Calculated properties

At the r2SCAN+rVV10 with HSE06 band edges level, an AlNbO₄(001)/KCuO₂(110) junction shows a valence offset (film less substrate) of -0.828 eV and a conduction offset (film less substrate) of 1.34 eV.